Computed values

Within r2SCAN+rVV10, ordered Hg₀.₅Zn₀.₅As₂ (P4₁) is found to have a mass density of 6.31 g cm⁻³, a ΔE vs. competing phases of 43 meV atom⁻¹ and a cohesive energy Ec of 2.50 eV/atom. InWO4 (P-3m1) was studied in r2SCAN meta-GGA, where its mass density equals 5.48 g cm⁻³, its ΔE vs. competing phases equals 72 meV atom⁻¹ and its cohesive energy Ec equals 5.63 eV/atom.